Computed values

Sc$_4$NiGe$_8$ in Pmm2, orthorhombic was studied in r2SCAN, where its resistivity times mean free path along worst axis equals 61.2 ×10⁻¹⁶ Ω m².

ordered TiTa$_{0.5}$Nb$_{0.5}$ in F$\bar{4}$3m, cubic was studied in r2SCAN, where its reflectance (450 nm) equals 47 %, its reflectance (550 nm) equals 46 %, its reflectance (633 nm) equals 49 % and its reflectance (650 nm) equals 51 %.

PtGaAl4 in I41/amd was studied in r2SCAN, where its reflectance (450 nm) equals 58 %, its reflectance (550 nm) equals 48 %, its reflectance (633 nm) equals 43 % and its reflectance (650 nm) equals 41 %.

ZnGe(PO4)2 in C2/m was studied in r2SCAN, where its field gradient Vzz (Zn) equals -12.7 ×10²¹ V/m², its field gradient's asymmetry (Zn) equals 0.33, its quadrupole coupling size (Zn) equals 37.4 MHz, its highest NQR line (Zn) equals 11.0 MHz, its field gradient Vzz (Ge) equals -6.03 ×10²¹ V/m² and its field gradient's asymmetry (Ge) equals 0.27.

Within r2SCAN shifted to the HSE06 gap, LaGdZn$_2$As$_2$O$_2$ in P4mm, tetragonal is found to have a refractive index at 589 nm (across c) of 3.41 and a refractive index at 589 nm (along c) of 3.12.

Ca$_3$Au$_2$Sb$_2$ in C2/m, monoclinic was studied in r2SCAN+rVV10, where its elastic constant (C44) equals 30.3 GPa, its elastic constant (C55) equals 31.8 GPa, its elastic constant (C66) equals 23.2 GPa, its elastic constant (C15) equals 12.0 GPa, its elastic constant (C25) equals 1.1 GPa and its elastic constant (C35) equals 15.8 GPa.

Ag$_2$Au$_4$Zn$_9$ in P$\bar{3}$m1, trigonal was studied in r2SCAN, where its width of hyperbolic range equals 0.00 eV and its mean interband ε2 from 800 to 2500 nm equals 37.

Within r2SCAN, MoAs$_2$S in C2/m, monoclinic is found to have an elastic constant (C46) of -6.4 GPa.

Within r2SCAN, Pd$_7$In in I4/mmm, tetragonal is found to have a shear modulus of 40.7 GPa, a Young's modulus of 113 GPa, a Poisson ratio of 0.39, a density of 11.6 g/cm³, a hydrostatic bulk modulus of 173 GPa and a universal anisotropy index of 3.6.

SrSe$_2$ in I4/mcm, tetragonal was studied in r2SCAN+rVV10, where its field gradient Vzz (Sr) equals -0.25 ×10²¹ V/m², its field gradient's asymmetry (Sr) equals 0.00, its quadrupole coupling size (Sr) equals 1.88 MHz, its highest NQR line (Sr) equals 0.313 MHz, its field gradient Vzz (Se) equals 56.9 ×10²¹ V/m² and its field gradient's asymmetry (Se) equals 0.03.

Within r2SCAN, D019 Fe$_3$Ga is found to have a formation energy of -0.09 eV per atom.

Sc$_4$GeSbTe$_2$ in P2/m, monoclinic was studied in r2SCAN, where its quadrupole coupling size (Sb) equals 9.73 MHz and its highest NQR line (Sb) equals 2.78 MHz.

Within r2SCAN, Li$_4$GaRh$_3$O$_8$ in R$\bar{3}$m, rhombohedral is found to have an electrons per atom (filled shells, O 2p) of 5.0 and a band centre from the valence band top (filled shells, O 2p) of -4.39 eV.

CuPtTaO$_6$ in P4$_2$nm, tetragonal was studied in r2SCAN+U, where its states at Fermi level with spin-orbit coupling equals 0.33 per eV per atom.

When MgSb2O6 (P42/mnm) is measured, the density is 5.99 g/cm³ (byströmite, calculated from X-ray cell). MgSb2O6 in P42/mnm was studied in r2SCAN, where its shear modulus equals 107 GPa, its Young's modulus equals 270 GPa, its Poisson ratio equals 0.26, its density equals 5.99 g/cm³, its hydrostatic bulk modulus equals 185 GPa and its universal anisotropy index equals 1.2.

Sc$_3$CuGa$_3$Ge$_2$ in P$\bar{6}$2m, hexagonal was studied in r2SCAN, where its interband ε2 (0.5 eV) equals 27, its interband ε2 (0.75 eV) equals 22, its interband ε2 (1 eV) equals 33, its interband ε2 (1.25 eV) equals 41, its interband ε2 (1.5 eV) equals 33 and its interband ε2 (2 eV) equals 24.